Computed values

1. loss of one O atom from adsorbed RuO4 to the Ru(0001) surface, leaving RuO3* and O*, at a silicon precoverage of 11.8 atoms per nm², slab cell with a surface area of 1.02 nm²: optB88-vdW//rev-vdW-DF2 (remark: the same calculation in rev-vdW-DF2 missed its lab check on clean surfaces' barriers; it may split as it lands; the layer has a lower arrangement that the search missed; the barrier may be too high, as the path starts above the reactants' lowest state; the saddle has no imaginary mode on a rigid slab; the surface itself rearranges; the layer rearranges into a lower form than its reference) ETS − EIS, with the adsorbed reactant as initial state 0.35 eV
2. silicon, Te–H defect pair (Te_Si–H_i), charge state +1, C_3v symmetry: PBEsol at r2SCAN's lattice d(H–Si) at the defect (64-atom host supercell, 1 k-point) 1.564 Å
3. La_Hf at the 180° domain wall on (100) in polar orthorhombic HfO2 (space group Pca2_1), same tetragonal distortion in both domains, no polar-layer offset, q = -1, defect at nonpolar parent coordinates (0.5, 0, 0.5), 51 Å² of DW per defect, DW motion without O leaving its cation tetrahedron: HSE06 on r2SCAN+rVV10 geometries (remark: not checked against measurements; depends on the cell's width) total barrier to moving the same area of domain wall with no defect present 0.337 eV
4. fluorosilicate glass (SiOF) with 7% F (modelled as Si36F8O68), reaction Si-F + H2 → Si-H + HF of one molecule with one Si-F bond, at one 1.59 Å bond picked as typical, with the attacked Si bonded to 1 F and 3 O, and the leaving F to 1 Si: r2SCAN on r2SCAN+rVV10 geometries (remark: barely checked against measurements; the glass is a bond-switching model; probably about 0.2 eV too low, to judge by coupled cluster on molecules) energy of the activated complex relative to the free gas and the bare glass 2.66 eV, ETS − E(lowest state of the molecule beside the bond) 2.67 eV
5. AlH(CH3)/Al3Sc(111) with mixed Al/Sc termination: rev-vdW-DF2 (remark: some starts fell apart, so it may be short-lived) Bader net charge Q_ads -0.14 e, ΔWF on adsorption, 1.16 nm² per adsorbate -0.05 eV, maximum harmonic vibrational wavenumber of the adsorbate 3022 cm⁻¹
6. Zr2Au2In (P4/mbm, no. 127), at the r2SCAN equilibrium geometry: r2SCAN + Boltzmann transport with a constant mean free path (remark: not checked against measurements) relative resistivity change in a transverse magnetic field (orbital effect, averaged over three axes, B times mean free path of 100 T nm) 1.5 %, relative resistivity change in a transverse magnetic field (orbital effect, averaged over three axes, B times mean free path of 1000 T nm) 40 %, longitudinal orbital MR (three-axis average, field × mean free path = 100 T nm) 0.59 %, longitudinal orbital MR (three-axis average, field × mean free path = 1000 T nm) 12 %
7. In-Ga-Zn oxide (amorphous, 4:1:1 metal atomic ratio), O atom (bonded to 4 In; 3.34 Å from the defect) at interstitial H (charge -1; as H on metal; nearest metals In at 1.7 Å, In at 2.1 Å, In at 3.1 Å, Ga at 3.2 Å and Ga at 3.4 Å): r²SCAN (remark: such values missed their lab check; a learned potential made the glass; usually not the lowest form at this charge) nuclear quadrupole coupling constant C_Q of ¹⁷O 1.45 MHz, EFG asymmetry parameter η 0.67
8. hydrogen transfer from CNH* to the Sc/Si-terminated ScSi(010) surface (c < a < b axis convention) to give CN* and H*: optB88-vdW//rev-vdW-DF2 (remark: the same calculation in rev-vdW-DF2 missed its lab check) ETS − EIS, with the adsorbed reactant as initial state 1.08 eV
9. BOH(ads) → OH(ads) + B(ads) on the Mo(111) surface: harmonic transition-state theory on RPBE//rev-vdW-DF2 decadic logarithm of the forward rate coefficient in s⁻¹ at 200 °C 5.6, decadic logarithm of the forward rate coefficient in s⁻¹ at 300 °C 6.9, decadic logarithm of the forward rate coefficient in s⁻¹ at 400 °C 7.9, log10(k_rev/s⁻¹) at 300 °C, per site at unit coverages 5.4
10. CH3CH2CHCH2(ads) → CH3CHCHCH2(ads) + H(ads) on the Rh(211) surface: RPBE//rev-vdW-DF2 ETS − EIS, with the adsorbed reactant as initial state 0.16 eV, apparent activation energy relative to the gas-phase reactant -0.53 eV
11. a stack of WSe2, MoSe2 and WSe2 (bottom to top) in AbA BcB AbA stacking, sites lettered from the bottom, anions in capitals, strained to a common lattice: r2SCAN+rVV10 (remark: not checked against measurements) layer-resolved CBM weight (layer 2, numbered bottom to top) 100 %, layer-resolved CBM weight (layer 3, numbered bottom to top) 0.00 %
12. elementary step Al(C2H5)2Cl* + * → Al(C2H5)2* + Cl* on Al3Ta(110) with Al termination: harmonic transition-state theory on optB88-vdW//rev-vdW-DF2 (remark: the same calculation in rev-vdW-DF2 missed its lab check on barriers) decadic logarithm of the forward rate coefficient in s⁻¹ at 200 °C 7.6, decadic logarithm of the forward rate coefficient in s⁻¹ at 300 °C 8.5, decadic logarithm of the forward rate coefficient in s⁻¹ at 400 °C 9.2, log10(k_rev/s⁻¹) at 300 °C, per site at unit coverages 11.4, log10 of the reactive sticking probability at 300 °C 0.0